Calculated properties

Compound & Space group & Functional & Remark & ΔHf [eV/atom] \\
\hline
Pt3Ca2O8 & R-3m, #166 & DFT (PBE) & doubtful: it includes the strain energy of another functional's geometry & -1.35 \\
ZnSiPAs & R3m, #160 & PBE+D3 & doubtful: it includes the strain energy of another functional's geometry & 0.02 \\